Relaxed structures from a DFT study of the gas-phase ligand exchange ZrCl4 + BBr3 → ZrBrCl3 + BBr2Cl

They can include metastable forms and fragments. Learned potentials proposed many of the starting structures.

An intermediate (1 B, 3 Br, 4 Cl and 1 Zr atoms, singlet), relaxed in ωB97X-D3(BJ):
9
pbc="F F F"
Zr -0.036 1.086 -0.595
Cl -0.612 2.949 0.648
Cl -1.521 1.123 -2.371
Cl 0.474 -1.529 -1.024
Cl 1.977 1.672 -1.577
Br 0.116 -3.187 1.69
B 0.053 -1.482 0.798
Br 1.321 -0.072 1.566
Br -1.773 -0.559 0.864
